DFT results

## wurtzite gallium nitride, +1.2% uniaxial deformation along [11-20]
r²SCAN results
calculated smallest direct gap: 2.236 eV
expt.: unstrained GaN (2H, P63mc): band gap = 3.4 eV